L12 TaCo₃ [Pm3̄m, No. 221] was studied in r²SCAN+rVV10, where its electronic DOS in a window of about ±0.4 eV centered on the Fermi energy equals 0.816 states/eV per atom.
Within PBEsol+SOC, Ti3In [Pm-3m] (remark: doubtful) is found to have a mean magnitude of the group velocity on the Fermi surface of 1.902 10⁵ m/s.
Ru₂PdNiSi₄ [Pm, No. 6] was studied in hybrid DFT (HSE06), where its volume per atom equals 13.3 Å^3/atom.
The (010) surface of Ba4Sr2Ca3 [C2/m] (7.0 Å film) was studied in HISS, where its computed VBM–CBM gap equals 0.00 eV.
Ru₄Pd₄SbAs₃ [P4̄3m, No. 215] was studied in optB86b-vdW, where its enthalpy of formation equals -0.08 eV per atom.
KCdBiCl₆ [P312, No. 149] was studied in MACE-MPA-0 (machine-learned potential), where its enthalpy of formation equals -1.41 eV per atom.
Within r²SCAN+rVV10, the (110) surface of PtHg [P4/mmm] (8.4 Å film) (remark: doubtful) is found to have a vacuum work function of 4.82 eV.
Ba₄SeTe₃ [Cmmm, No. 65] was studied in AM05, where its enthalpy of formation equals -1.96 eV per atom.
The (010) surface of ScNiGa2 [Cmcm] (9.5 Å film) was studied in DFT (PBEsol), where its vacuum work function equals 3.48 eV.
Neutral interstitial Ba (Baᵢ) in Ba₂CdSe₂F₂ [P4̄m2, No. 115] (28-atom cell) was studied in vdW-DF, where its computed widest DOS gap near the Fermi level E_F equals 1.196 eV and its computed gap between the highest occupied and lowest unoccupied levels equals 0.975 eV.
A neutral Ti-on-Ir antisite in Ti3Ir2Ge3 [P-62m] (24-atom cell, from the pure elements) was studied in hybrid DFT (HSE06) (remark: doubtful: it includes the strain energy of another functional's geometry), where its E_form equals 2.08 eV.
Within DFT (PBEsol), the (001) surface of Fe2Rh2Pt5 [Fmmm] (11.5 Å film) is found to have a magnetic moment of 0.92 Bohr magnetons per atom.
Neutral interstitial Ba (Baᵢ) in Ba₂MgB₂S₆ [C2/m, No. 12] (33-atom cell) was studied in hybrid DFT (HSE06), where its largest displacement of a host atom equals 1.857 Å.
A neutral vacancy on the Al sublattice (V_Al) (site 3 of 4) in ScAlN₂ [Pm, No. 6] (32-atom cell, from the pure elements) was studied in DFT (PBEsol) (remark: doubtful: the cell, or its vacuum, may be too small for this result), where its E_form equals 8.23 eV.
Within optB88-vdW, a (001) slab of Ti₃SiC (about 12 Å thick (on the ordered crystal's own axes)) is found to have a vacuum work function of 3.98 eV.
The (1 0 1) surface of Rb₂PdBr₄Cl₂ [I4/mmm, No. 139] (17.6 Å film) was studied in hybrid DFT (HSE06), where its E_vac − E_CBM equals 5.16 eV.
Within DFT (PBEsol), Be₂HgZnSeTe₃ [Pmm2, No. 25] is found to have a longitudinal wave velocity of the polycrystalline aggregate of 3.845 km s⁻¹, an aggregate shear-wave velocity V_S of 2.090 km s⁻¹ and a Debye temperature from elastic wave velocities of 237.5 K.
La3RhZn3Sn2 [P-62m] was studied in PET-MAD-S 1.6 (machine-learned potential), where its enthalpy of formation equals -0.68 eV per atom.
Fe₃Ni₂Pd₃ [Cmmm, No. 65] was studied in DFT (PBEsol), where its D_calc equals 10.05 g/cc, its ⟨d_NN⟩ equals 2.567 Å, its a equals 7.274 Å, its lattice parameter b equals 7.467 Å, its lattice parameter c equals 3.675 Å and its mean bond length at the Pd site for 12-fold coordination equals 2.610 Å.
Within DFT (PBEsol), MnFeIr₄Ga₈ [C2/m, No. 12] is found to have a volume per atom of 14.7 Å^3/atom.
Within DFT (LDA), SrGeF [C2/m, No. 12] is found to have a conduction-band effective mass of 0.06 mₑ.
AuCu₅ [P6̄2m, No. 189] was studied in HSEsol, where its computed VBM–CBM gap equals 0.00 eV.
Within WC, Na₂TaNbO₆ [R3, No. 146] is found to have a computed VBM–CBM gap of 2.83 eV.
The (100) surface of Sr2Ag2In [C2/c] (10.3 Å film) was studied in DFT (r2SCAN), where its computed VBM–CBM gap equals 0.00 eV.
Ta replacing Nb (Ta_Nb) (site 1 of 2) in Nb₃CN₂ [R32, No. 155] (1 in 24) was studied in hybrid DFT (HSE06), where its electronic DOS in a window of about ±0.4 eV centered on the Fermi energy equals 0.287 states/eV per atom.
Neutral O at an interstitial site (Oᵢ) in Ta₄V₂C₃ [P3m1, No. 156] (36-atom cell) was studied in DFT (r2SCAN), where its largest displacement of a host atom equals 0.105 Å.
In replacing Mg (In_Mg) in MgLa₂Cu₄Si₃ [P4̄m2, No. 115] (1 in 4) was studied in DFT (r2SCAN), where its electronic DOS in a window of about ±0.4 eV centered on the Fermi energy equals 0.384 states/eV per atom.
Tl substituting for Rb in RbCu2VS4 [Ama2] (1 in 4) was studied in DFT (r2SCAN), where its substitutional energy equals 2.09 eV.
Within DFT (r2SCAN), Pb substituting for Sn in CoSn2 [I4/mcm] (1 in 16) is found to have an electronic DOS in a window of about ±0.4 eV centered on the Fermi energy of 0.504 states/eV per atom.
Within DD-r²SCANH, AgCu₂PS₄ [Pmn2₁, No. 31] is found to have a computed widest DOS gap near the Fermi level E_F of 2.466 eV and a computed gap between the highest occupied and lowest unoccupied levels of 2.466 eV.
The (1 1 0) surface of K₂MnH₆ [Fm3̄m, No. 225] (11.4 Å film) was studied in r²SCAN+rVV10, where its maximum local spin moment equals 2.566 μB.
The (0 1 0) surface of La₃Au₄Sn₂ [C2/m, No. 12] (7.0 Å film) was studied in DFT (r2SCAN), where its ⟨d_NN⟩ equals 2.902 Å, its slab thickness d between the centres of the outermost atoms equals 5.413 Å and its minimum interatomic distance equals 2.746 Å.